F-43m phase of InP with Tl-for-In substitution at 6.25% of the In positions (doping level 1.2×10²¹ cm⁻³), without spin-orbit coupling, r2SCAN+rVV10 cell size and shape kept as before doping, periodically spaced neutral dopants
functional: TASK on r2SCAN geometries
remark: not checked against measurements
calculated band gap of the undoped host: 1.814 eV
calculated gap between the doped cell's filled and empty bands (at the sampled k-points): 1.641 eV

a single C adatom on bare RuO2(110)
functional: rev-vdW-DF2
remark: not checked against measurements; one such structure, met by chance
adsorption energy from the free atom, once it has entered or rearranged the surface: -7.870 eV